DFT results

RPBE gives Co substituting for Ni at the Σ3 (111)[1-10] symmetric tilt grain boundary in CsCl-type NiAl (1.76 solute atoms/nm²) (remark: not checked against measurements) a segregation energy from the same sort of site in bulk NiAl (negative if bound) (most stable site) of -0.04 eV.